Calculated properties

We ran r2SCAN+rVV10 on BiO₂(100) (C2/c)/BN(110) (F4̄3m) and found that its work of separation is 0.268 J/m², its shortest distance across is 3.00 Å and its interface dipole is -0.00149 eV.

When Ag(111)/corundum-type Al₂O₃(011̄2) is calculated with r2SCAN+rVV10 (remark: this method failed a lab check: a work of adhesion's change between two substrates), the work of separation is 0.860 J/m², the work of adhesion (at most twice the metal's surface energy) is 0.861 J/m² and the contact angle is 108 degrees. Experiment gives Ag on Al2O3 a work of adhesion of 0.435 J/m² (polycrystal, sintered at 700 C in H2).

When Mg₂Si(111) (Fm3̄m)/BeO(101̄0) (P6₃mc) is calculated with r2SCAN+rVV10, the work of separation is 0.603 J/m², the shortest distance across is 2.18 Å and the interface dipole is 0.356 eV.

When Au(100) (Fm3̄m)/SrCN₂(011̄2) (R3̄m), lattice match 2 is calculated with r2SCAN+rVV10 (remark: this method failed a lab check: work of separation), the work of separation is 0.702 J/m².

We ran r2SCAN+rVV10 on LiTl(100) (Pm3̄m)/In₆S₇(001) (P2₁/m) (remark: this method failed a lab check: work of separation) and found that its work of separation is 1.44 J/m².

When P6/mmm SrAg5(11-21) on P2/c GdTaO4(001) is calculated with r2SCAN+rVV10 (remark: this method failed a lab check: work of separation), the work of separation is 0.933 J/m².

We ran r2SCAN+rVV10 on LaB₆(111) (Pm3̄m)/MgMoN₂(0001) (P6₃/mmc) (remark: this method failed a lab check: work of separation) and found that its work of separation is 1.51 J/m².

We ran r2SCAN+rVV10 on PaAs₂(101) (P4/nmm)/TlBiTe₂(0001) (R3̄m) (remark: this method failed a lab check: work of separation) and found that its work of separation is 0.556 J/m².

We ran r2SCAN+rVV10 on Gd₂BiO₂(001) (I4/mmm)/TiC(100) (Fm3̄m) and found that its work of separation is 2.25 J/m², its shortest distance across is 2.61 Å and its contact potential is -0.590 eV.

We ran r2SCAN+rVV10 on YSi₂(103) (I4₁/amd)/LaCuOSe(101) (P4/nmm), lattice match 2 (remark: this method failed a lab check: work of separation) and found that its work of separation is 1.24 J/m².

When P63/mcm Zr5Si3(0001) on P63/mmc MnTe(0001) is calculated with r2SCAN+rVV10 (remark: this method failed a lab check: work of separation), the work of separation is 1.95 J/m².

We ran r2SCAN+rVV10 on Sm₂O₂S(0001) (P3̄m1)/WSe₂(0001) (P6₃/mmc) and found that its work of separation is 0.359 J/m², its shortest distance across is 3.07 Å and its interface dipole is -0.0412 eV.

When Ga(010) on La2O3(0001) (A-type sesquioxide structure) is calculated with r2SCAN+rVV10 (remark: this method failed a lab check: a work of adhesion's change between two substrates), the work of separation is 0.930 J/m², the work of adhesion (at most twice the metal's surface energy) is 0.928 J/m² and the contact angle is 107 degrees.

When NdB₆(111) (Pm3̄m)/Ti(0001) (P6₃/mmc) is calculated with r2SCAN+rVV10, the work of separation is 4.17 J/m², the shortest distance across is 2.39 Å and the contact potential is -0.583 eV.

When Na(110)/N-ended tungsten carbide-type TaN(0001) is calculated with r2SCAN+rVV10, the work of separation is 2.25 J/m², the work of adhesion (at most twice the metal's surface energy) is 0.526 J/m², the contact angle is 0 degrees and the spacing is 1.65 Å.

When AuSn₄(001) (Ccce)/K₂PdCl₆(111) (Fm3̄m) is calculated with r2SCAN+rVV10 (remark: this method failed a lab check: work of separation), the work of separation is 0.706 J/m².

We ran r2SCAN+rVV10 on GaN(110) (F4̄3m)/Sc₂Se₃(001) (Fddd) and found that its work of separation is 0.914 J/m², its shortest distance across is 2.12 Å and its interface dipole is 0.327 eV.

When Ag(100) (Fm3̄m)/Nb₂Se₉(001) (P1̄) is calculated with r2SCAN+rVV10 (remark: this method failed a lab check: work of separation), the work of separation is 0.939 J/m².

We ran r2SCAN+rVV10 on HfS₂(0001) (P3̄m1)/AlN(0001)A (P6₃mc) and found that its work of separation is 1.11 J/m², its shortest distance across is 1.69 Å and its interface dipole is 1.32 eV.

We ran r2SCAN+rVV10 on Zr(0001) (P6₃/mmc)/ZnSe(110) (F4̄3m) (remark: this method failed a lab check: work of separation) and found that its work of separation is 2.29 J/m².

When I4/mcm KInTe2(110) on C2/c LuNbO4(22-1) is calculated with r2SCAN+rVV10, the work of separation is 0.349 J/m², the shortest distance across is 2.59 Å and the interface dipole is -1.30 eV.

When BaF₂(111) (Fm3̄m)/GeSe(001) (Pnma) is calculated with r2SCAN+rVV10, the work of separation is 0.179 J/m², the shortest distance across is 2.81 Å and the interface dipole is -0.105 eV.

When Co₃O₄(110) (Fd3̄m)/SnO₂(100) (P4₂/mnm) is calculated with r2SCAN+rVV10, the work of separation is 1.46 J/m², the shortest distance across is 1.79 Å and the interface dipole is -1.06 eV.

We ran r2SCAN+rVV10 on I41/amd MoB(001) on Fm-3m Cu(100), fit 3 and found that its work of separation is 3.97 J/m², its shortest distance across is 2.07 Å and its contact potential is 0.0149 eV.